Simulation summary

germanium, F-O pair (F_i–O_i), at the experimental lattice parameters, charge state -1 | DFT (r2SCAN) | average Bader charge of 2 Ge atoms 3.7 Å from the defect center: 0.10 e | average Bader charge of 2 Ge atoms 3.8 Å from the defect center: 0.04 e | q_Bader(Ge) for one atom 4.5 Å from the defect center: 0.02 e | q_Bader(Ge) for one atom 4.6 Å from the defect center: 0.02 e | q_Bader(Ge) for one atom 5.3 Å from the defect center: -0.02 e
argutite (germanium(IV) oxide), Si-H pair (Si_Ge–H_i), charge +1, atom: Ge with 6 O at 1.83 to 2.02 Å, 2.4 Å from the defect | DFT (r2SCAN) | ground-state q_Bader(Ge): 2.57 e | change in Ge Bader charge relative to the perfect crystal: -0.01 e